Calculated properties

According to HSE06, the (110) surface of Ta3TiVC5 (I4mm) (6.6 Å film) has a density of states within about 0.2 eV of the Fermi level of 0.209 states/eV per atom.
At the HSE06 level, MoPd7 (I4/mmm) shows a density of states within about 0.2 eV of the Fermi level of 0.639 states/eV per atom.
According to HSE06, the Ni₃Ge (100) surface (No. 59) (8.1 Å slab) has a density of states within about 0.2 eV of the Fermi level of 0.459 states/eV per atom.
According to HSEsol, the RuRhPtAl₃ (010) surface (No. 38) (6.2 Å slab) has a density of states within about 0.2 eV of the Fermi level of 0.276 states/eV per atom.
According to HISS, a (110) surface slab of Y₃Au₂Zn (roughly 13 angstroms thick) has a density of states within about 0.2 eV of the Fermi level of 0.519 states/eV per atom.
At the LDA level, the super-Cmcm InSb (110) surface (4.3 Å slab) (remark: doubtful: the cells may differ in a second way, such as a distortion that only some of them made, so their differences needn't come from the stated change) shows a density of states within about 0.2 eV of the Fermi level of 0.551 states/eV per atom.
According to HISS, the Sr₂PdAg (110) surface (No. 123) (7.9 Å slab) (remark: doubtful) has a density of states within about 0.2 eV of the Fermi level of 0.384 states/eV per atom.
According to HSEsol, the Zr₂Si (101̄0) surface (No. 189) (6.3 Å slab) has a density of states within about 0.2 eV of the Fermi level of 1.080 states/eV per atom.
At the HSE06 level, Mg₂Pd₃Sn (No. 164) shows a density of states within about 0.2 eV of the Fermi level of 0.284 states/eV per atom.
According to HSE06, CoPtNi₃ (No. 107) has a density of states within about 0.2 eV of the Fermi level of 0.378 states/eV per atom, a spin polarisation near the Fermi level of -38.79 % and a largest spin moment on one atom of 2.097 μB.
At the r²SCAN+SOC level, the V₇Rh (100) surface (No. 139) (4.2 Å slab) shows a density of states within about 0.2 eV of the Fermi level of 1.583 states/eV per atom.
According to HSE06, a (100) surface slab of SrMnRhGe₂ (~8 Å thick, outermost Mn replaced by Ti) has a density of states within about 0.2 eV of the Fermi level of 0.357 states/eV per atom, a spin polarisation near the Fermi level of 15.03 % and a largest spin moment on one atom of 3.982 μB.